First-principles data

NaSnP (Cmc21), S substituting for P, under +1% of biaxial strain in the (10-10) plane (on the ordered crystal's own axes), 1 in 8
functional: PBEsol
remark: doubtful
total magnetic moment per cell: 0.104 μ_B
maximum spin magnetic moment on a single atom: 0.011 μ_B

rosiaite (lead metaantimonate), neutral V<sub>Sb</sub> center, 27-atom supercell
functional: PBEsol0
remark: doubtful
total magnetic moment per cell: 0.500 μ_B
maximum spin magnetic moment on a single atom: 0.104 μ_B